Computed values

RbYTe2 in R-3m, on the lattice of RbScTe2 by DD-PBE0 → computed band gap 1.73 eV
VInF₃ in Pm-3m, -1% biaxial strain in the (111) plane by HSE → highest zone-centre vibration of the computed cell 492.8 cm⁻¹, largest spin moment on one atom 2.447 μB, energy relative to the unstrained cell 0.830 meV/atom, mean in-plane stress, positive in tension -0.891 GPa
SnSi₅C₆ in Pmm2 by GGA-PBEsol (remark: doubtful) → static dielectric constant 11.1
AgCuFe₂O₄ in P-6m2 by SCAN+rVV10 → density of states within about 0.2 eV of the Fermi level 0.851 states/eV per atom, spin polarisation near the Fermi level 11.07 %, largest spin moment on one atom 2.957 μB
antiperovskite Gd₃AlC, -3.6% biaxial strain in the (001) plane by SevenNet-0 (machine-learned potential) → energy relative to the unstrained cell 35.01 meV/atom, mean in-plane stress, positive in tension -7.109 GPa
ordered Ga₀.₇₅Al₀.₂₅P₀.₅As₀.₅ in R3m, +3% biaxial strain in the (11-20) plane by PET-MAD-S 1.6 (machine-learned potential) → energy relative to the unstrained cell 18.34 meV/atom, mean in-plane stress, positive in tension 4.367 GPa
Be2SnSiAs4 in I-4 by GGA-PBEsol → elastic constant C13 49.32 GPa, elastic constant C33 120.5 GPa, elastic constant C44 59.65 GPa, Poisson's ratio (Hill average) 0.228, longitudinal speed of sound in a polycrystal 5.404 km/s, transverse speed of sound in a polycrystal 3.206 km/s
Na₂LiP in P6₃/mmc by GGA-PBEsol → bulk modulus 30 GPa
ordered FrRb₃Te₁.₅Se₀.₅ in Fmm2 by r²SCAN → lowest optical phonon at the zone centre (negative if imaginary) 30.39 cm⁻¹, mean electronic relative permittivity 3.294, long-wavelength refractive index (mean over directions) 1.815
SrCa2Se3 in P-3m1, on the lattice of SrCa2S3 by r²SCAN → mean distance to the nearest neighbour 2.892 Å, mean distance from the Se site to its 6 nearest neighbours 2.911 Å
Bi₄Sb₂S₃ in P-3m1 by r²SCAN+D3(BJ) → lattice constant a 4.229 Å, lattice constant c 16.48 Å, density 7.650 g/cm³, mean distance to the nearest neighbour 2.900 Å
NaPtPO₄ in I4/mcm by r²SCAN (remark: doubtful) → hole mass (harmonic mean over directions) 4.707 m_e
Ru₄Al₃Si in Pmmm by HSE → bulk modulus 242 GPa
CuAgIn₄Sn₄ in Amm2 by HISS → density of states within about 0.4 eV of the Fermi level 0.385 states/eV per atom
GeSnO₃ in R-3c by GGA-PBEsol → density 6.386 g/cm³, mean distance to the nearest neighbour 2.097 Å, lattice constant a 5.607 Å, lattice constant c 13.71 Å, mean distance from the Ge site to its 3 nearest neighbours 2.219 Å
FeGa₂Al₆ in P-62m by HSE → formation energy -0.01 eV/atom